* α-pentatantalum trisilicide (space group I4/mcm), (110) facet, outermost layer Ta2Si2, subsurface 2 Ta: DFT-r2SCAN work function 4.38 eV
* Ga3IrSc3Si2 (space group P-62m), (10-11) facet, outermost layer Sc, subsurface Ga: DFT-r2SCAN work function 3.30 eV
* YSc2Zn (space group Immm), (011) surface, ending in half a plane of Y over Sc: DFT-r2SCAN work function 3.20 eV
* C40 tantalum disilicide (space group P6422), (10-11) facet, outermost layer a half-occupied layer of Si, subsurface Si: DFT-r2SCAN work function 4.66 eV [lab value: TaSi2 (P6222): work function 4.71 eV (298 K)]
* Rh3Sc3GeAs2 (space group P-62m), (10-10) facet, outermost layer Sc, subsurface As: DFT-r2SCAN work function 3.57 eV
* Ba7TeSe5 (space group Cmcm), (010) facet, outermost layer 2 Ba, subsurface 2 Se: r2SCAN+rVV10 work function 3.57 eV
* Sc8CO3N3 (space group R-3m), (0001) surface, ending in Sc over 3 N: DFT-r2SCAN work function 1.38 eV
* Mn3C2 (space group R-3c), (01-12) facet, outermost layer Mn, subsurface C: DFT-r2SCAN work function 4.14 eV
* SnVRh2 (space group I4/mmm), (001) facet, outermost layer a half-occupied layer of Rh, subsurface VSn: DFT-r2SCAN work function 4.23 eV
* Rh3Ni2La (space group P6/mmm), (10-11) facet, outermost layer a half-occupied layer of Ni, subsurface Rh: DFT-r2SCAN work function 4.23 eV
* BaTaS3 (space group P63/mmc), (10-10) surface, ending in BaS over 2 S: DFT-r2SCAN work function 2.92 eV
* InLa2 (space group P-6m2), (11-20) facet, outermost layer InLa2, subsurface InLa2: DFT-r2SCAN work function 3.23 eV
* U2O2Te (space group I4/mmm), (101) surface, ending in half a plane of Te over O: DFT-r2SCAN work function 3.40 eV
* Mn6N (space group C2/m), (131) facet, outermost layer 3 Mn, subsurface N: DFT-r2SCAN work function 4.08 eV
* Cu4Y3Ge4 (space group Immm), (001) facet, outermost layer a half-occupied layer of Y, subsurface YGe2: DFT-r2SCAN work function 2.42 eV
* Zn3RuSc2 (space group R-3m), (10-11) facet, outermost layer RuZn2, subsurface Sc: DFT-r2SCAN work function 4.54 eV